First-principles data

A Ga atom (bonded to 4 O; 2.87 Å from the defect) at interstitial H (charge +1; as a hydroxyl; nearest metals Ga at 2.4 Å, Zn at 2.5 Å, Ga at 2.5 Å, Ga at 2.8 Å and In at 2.9 Å) in a-InGaZnO (In:Ga:Zn = 2:2:1) was studied in LAK on r2SCAN geometries (remark: such values missed their lab check; a learned potential made the glass; includes a lasting rearrangement of the glass), where its quadrupole coupling C_Q of ⁷¹Ga equals 11.0 MHz.

Within r2SCAN+rVV10, the reaction O-H* + MoO2Cl2 → O-MoO2Cl* + HCl at a full inhibitor layer of butylphosphonic acid (bound by BuPO3H2 + OH* → PC4H10O3* + H2O; 4.7 per nm²), less one molecule per cell, on amorphous Ta2O5 with 4.7 OH per nm² (1.27 nm² cell) (remark: not checked against measurements; one patch of a glass that a learned potential made; the reference layer relaxed to a lower form; the slab has a lower form) is found to have a transition-state energy (relative to the separated reactants) of 0.69 eV, an activation barrier (from the adsorbed state) of 1.91 eV, a shift of the transition-state energy by the inhibitor (inhibited less uninhibited surface, each at its best site) of 1.94 eV, a reaction energy (from the separated reactants to the adsorbed products) of -0.17 eV and a reaction energy (from the separated reactants to the separated products) of 0.05 eV.

Within PBEsol on HSE06 geometries, interstitial H (charge +1; 0.4 Å into the amorphous SiO2 from the interface; nearest its centre are H at 0.0 Å, Si at 1.5 Å and O at 2.4 Å) in a stack of SiO2 on Si(001) under 1.5% biaxial tension (remark: atoms' shifts narrowly missed their lab check; one small model of the interface; includes a wider rearrangement of the stack) is found to have an initial-state Si 2p binding-energy shift caused by the defect (one atom 1.5 Å from the defect's centre) of 0.60 eV, an initial-state O 1s binding-energy shift caused by the defect (one atom 2.4 Å from the defect's centre) of 0.69 eV, an initial-state O 1s binding-energy shift caused by the defect (one atom 2.5 Å from the defect's centre) of 0.64 eV, an initial-state O 1s binding-energy shift caused by the defect (one atom 2.6 Å from the defect's centre) of 2.39 eV, an initial-state O 1s binding-energy shift caused by the defect (one atom 2.7 Å from the defect's centre) of 0.46 eV and an initial-state O 1s binding-energy shift caused by the defect (one atom 3.0 Å from the defect's centre) of 0.40 eV.

Within RPBE-D3//r2SCAN+rVV10, AlMe2Cl adsorbed on fluorinated β-Ga2O3(010), with 2.9 terminal F and 8.7 bridging F per nm² (coverage 0.73 per nm², intact) (remark: not checked against measurements; the surface is metastable, as it has a lower form; at best metastable, as a reacted form is lower in r2SCAN+rVV10) is found to have an adsorption energy (against half a free [AlMe2Cl]2 molecule) of -1.12 eV.

The reaction Si2H6(g) → SiH3* + SiH3* (dissociative adsorption; SiH3 goes to the Si atom and SiH3 to the Ga atom) at the two atoms of one dimer (bare Si and bare Ga) on Si(001)-(2×1) with all other surface sites capped by H (2.36 nm² cell) was studied in r2SCAN+rVV10, where its Si-Si distance at the transition state (a bond that the reaction forms) equals 2.53 Å, its Si-Ga distance at the transition state (a bond that the reaction forms) equals 2.98 Å, its Si-Si distance at the transition state (a bond that the reaction breaks) equals 2.46 Å and its lower bound on the transition state's imaginary frequency equals 237 cm-1.

Within transition-state theory on r2SCAN+rVV10, HfCl4 adsorbed on a full inhibitor layer of (dimethylamino)trimethylsilane (bound by SiMe3(NMe2) + H* → SiC3H9* + C2H7N; 2.5 per nm²) on amorphous HfO2 with 6.7 OH per nm² (1.19 nm² cell) (remark: not checked against measurements; one patch of a glass that a learned potential made; with estimated vibrations) is found to have a Arrhenius activation energy of molecular desorption (250 °C) of 1.26 eV, a log10 of the prefactor of molecular desorption in s⁻¹ (250 °C) of 18.9, a log10 of the rate constant of molecular desorption in s⁻¹ (150 °C) of 3.9, a log10 of the rate constant of molecular desorption in s⁻¹ (250 °C) of 6.8 and a log10 of the rate constant of molecular desorption in s⁻¹ (350 °C) of 8.7.

Within PBE0-D3(BJ)//ωB97X-D3(BJ), the gas-phase dissociative ionization e⁻ + NiBr2 → NiBr + Br⁺ + 2 e⁻ (remark: not checked against measurements) is found to have a thermochemical threshold energy at 0 K of 15.03 eV.

Within r2SCAN, an O atom (bonded to 2 Ga and 1 Zn; 3.70 Å from the defect) at interstitial H (charge +1; as a hydroxyl; nearest metals Zn at 2.3 Å, Ga at 2.4 Å, Zn at 2.6 Å, Zn at 2.8 Å and Ga at 3.1 Å) in amorphous gallium-zinc oxide (2:1 Ga:Zn) (remark: not checked against measurements; a learned potential made the glass; without the cell's charged background, about 0.2 eV higher per unit of positive charge; with the core hole its sign may differ) is found to have an initial-state O 1s binding-energy shift (relative to its element's mean in the defect-free film) of 0.33 eV and an initial-state O 1s binding-energy shift (relative to the same atom without the defect) of 0.13 eV.

An O interstitial neighboring a H interstitial (O_i–H_i) in baddeleyite (ZrO2) (in its lowest form at each charge) was studied in DD-r2SCAN (remark: not checked against measurements), where its lowest principal value of the elastic dipole (positive if it expands the crystal) (charge +1, Fermi level at the valence band top) equals 0.5 eV, its middle principal value of the elastic dipole (positive if it expands the crystal) (charge +1, Fermi level at the valence band top) equals 3.9 eV and its highest principal value of the elastic dipole (positive if it expands the crystal) (charge +1, Fermi level at the valence band top) equals 8.7 eV.

A Zn atom (bonded to 5 O; 3.52 Å from the defect) at an O vacancy holding one H (charge -1; as H on metal; the missing O was bonded to 4 Zn; nearest metals Zn at 1.5 Å, Zn at 1.7 Å, In at 2.1 Å, Zn at 2.7 Å and Zn at 3.3 Å) in a-InGaZnO (In:Ga:Zn = 1:1:4) was studied in HSE06 on r2SCAN geometries (remark: such values missed their lab check; a learned potential made the glass; it may ionize in a larger cell; metals trap two of the electrons, and in HSE06 such forms are almost never as stable as charge +1), where its quadrupole coupling C_Q of ⁶⁷Zn equals -8.9 MHz.

Within HSE06 on r2SCAN geometries, an In atom (bonded to 6 O at 2.11 to 2.24 Å) in underdense amorphous InGaZnO4 of density 5.53 g/cm³ (defect-free, quenched sample 8) (remark: such values missed their lab check, which had only other elements; a learned potential made the glass) is found to have a quadrupole coupling C_Q of ¹¹⁵In of 155 MHz.

the gas-phase reaction SnH3Et → SnH4 + C2H4 was studied in CCSD(T)//PBE0-D3(BJ) (remark: not checked against measurements), where its reaction enthalpy at 298 K equals 102.6 kJ/mol.

An O atom (bonded to 4 Hf at 2.09 to 2.58 Å; 2.4 Å from the defect's centre; 4.0 Å into the amorphous HfO2 from the electrode's outer plane) at an O vacancy (4.5 Å into the amorphous HfO2 from the electrode's outer plane) in a stack of TiN(001)/a-HfO2/a-SiO2/TiN(001) with 1.7 nm⁻² of excess O was studied in r2SCAN (remark: one small model of the interface; a lower structure may be missing), where its Bader charge of O (ground state) equals -1.37 e and its gain of electrons on the atom with a core hole (in the bands within about 1 eV of the Fermi level) equals 0.00.

Within r2SCAN+rVV10, one Pt atom on free-standing monolayer h-BN with a single B vacancy (remark: this method missed its lab check) is found to have a binding energy (at its deepest site, against the free atom, positive if bound) of 7.12 eV, an energy relative to the free atom (at the transition state for passing through) of -5.78 eV, an energy relative to bulk Pt (at its deepest site) of -1.01 eV, an energy relative to bulk Pt (at the transition state for passing through) of 0.33 eV, an energy relative to an adatom on the pristine sheet (at its deepest site) of -5.41 eV and an energy relative to an adatom on the pristine sheet (at the transition state for passing through) of -4.08 eV.

Within DD-PBE0 on r2SCAN+rVV10 geometries, rutile-phase TiO2 ((101) film strained 50% of the way to the lattice of WO2, space group P1) (remark: not checked against measurements; its symmetry isn't settled) is found to have a calculated band gap of 3.16 eV.

Within r2SCAN, a H interstitial neighboring a Ga-for-Al substitution (H_i–Ga_Al) in w-AlN (charge +1, Cs symmetry, atom: the defect's H, with 1 N as neighbours) (remark: the structure may be metastable in r2SCAN) is found to have a distance H···N (to the nearest acceptor that the N-H faces) of 2.51 Å, a distance N···N (to the nearest acceptor that the N-H faces) of 3.32 Å and an angle N-H···N (to the nearest acceptor that the N-H faces) of 137 degrees.

The reaction O-H* + Ru(chd)(CO)3 → O-Ru(CO)3(chd·H)* (Ru(chd)(CO)3 = tricarbonyl(1,3-cyclohexadiene)ruthenium) on amorphous TiO2 with 4.1 OH per nm² (1.46 nm² cell, gas at 10 Pa) was studied in transition-state theory on HSE06-D3(BJ)//r2SCAN+rVV10 (remark: r2SCAN+rVV10 missed its lab check on sticking probabilities; one patch of a glass that a learned potential made), where its Arrhenius activation energy of the reaction from the adsorbed state (250 °C) equals 0.83 eV, its log10 of the rate constant of the reaction from the adsorbed state in s⁻¹ (250 °C) equals 4.0, its log10 of the reverse rate constant in s⁻¹ (250 °C) equals 5.9 and its log10 of the forward rate per site in s⁻¹, ignoring the reverse reaction (250 °C) equals -0.2.

Within PBEsol, Cl substituting for Ir at the metastable form of the coincidence interface of IrAl(110) with O-terminated α-quartz SiO2(0001) (one solute atom per 1.27 nm², matched at 10:6 surface cells, rotated by 0°, SiO2 strained by 1.4% and -0.6%) (remark: not checked against measurements; an idealized interface, with no sites tried inside the SiO2; the partner has distorted; the clean interface may be only metastable; the solute relaxes over 1 Å off that site) is found to have a segregation energy from a substitutional site in bulk IrAl (negative if bound) (most stable site) of -5.25 eV.

interstitial H in amorphous In-Ga-Zn oxide (In:Ga:Zn = 1:2:1) (171-atom sample no. 3, Fermi level at the conduction band minimum, against ½H2) was studied in r2SCAN (remark: a learned potential made the glass; not checked against measurements; includes a lasting rearrangement of the glass), where its formation energy at the most stable site (charge -1, as a hydroxyl beside two trapped electrons) equals 0.66 eV.

Within r2SCAN, an In atom (neighbours O at 2.13, 2.17, 2.20, 2.33, 2.39, 2.46 and 2.57 Å; nearest metal Ga at 3.19 Å; 4.17 Å from the defect) at an O vacancy (charge +1; the missing O was bonded to 1 In, 1 Ga and 1 Zn; nearest metals Ga at 1.6 Å, In at 2.0 Å, Zn at 2.4 Å, Zn at 3.2 Å and Zn at 3.3 Å) in a-InGaZnO (In:Ga:Zn = 1:1:2) (remark: not checked against measurements; a learned potential made the glass; this method's Ga and In couplings were 30 to 70% too small in two measured radicals; the isotropic part lacks core polarization; this form is never the stable one in HSE06) is found to have an isotropic ¹¹⁵In hyperfine coupling of 99.0 MHz, a principal ¹¹⁵In hyperfine value (smallest in size) of 98.0 MHz, a principal ¹¹⁵In hyperfine value (middle in size) of 98.0 MHz and a principal ¹¹⁵In hyperfine value (largest in size) of 100 MHz.

Within HSE06+rVV10 on r2SCAN+rVV10 geometries, one Pd atom on free-standing monolayer 1T-ZrS2 with one S vacancy in the upper face (remark: the same calculation in r2SCAN+rVV10 missed its lab check) is found to have a binding energy (at its deepest site, against the free atom, positive if bound) of 4.28 eV, an energy relative to the free atom (at the transition state for passing through) of -2.29 eV, an energy relative to an adatom on the pristine sheet (at its deepest site) of -0.78 eV and an energy relative to an adatom on the pristine sheet (at the transition state for passing through) of 1.22 eV.

zinc interstitial in amorphous ZrO2 (charge 0, mean over cells' lowest sites) was studied in r2SCAN (remark: a learned potential made the glass; charge or spin leaves the guest in some cells), where its Bader charge of Zn equals 0.69 e and its net spin moment equals 0 μB.

Within DD-RSH-CAM, a La-for-Al substitution (La_Al) in monoclinic YAl3N4 (space group Cm) (an ordered alloy, on the 2a site with 4 N neighbours at a mean 1.96 Å) (remark: less sure for a partly filled d or f shell; a charge may not be stable; the carriers may be the host's own) is found to have a transition level above valence band (0/-3) of 4.12 eV and a transition level below conduction band (0/-3) of 0.15 eV.

Within r2SCAN, near-interface oxygen vacancy in a-SiO2/a-InGaZnO4 (6.4 Å into the amorphous InGaZnO4 from interface 1, at a site bonded to 1 Ga + 1 In + 1 Zn) (remark: one site in one model; shallow levels aren't counted; a nearby site is lower; a lower state of another sort isn't counted; a lower structure may be missing) is found to have a stable charge across the gap of amorphous InGaZnO4 of 2 e.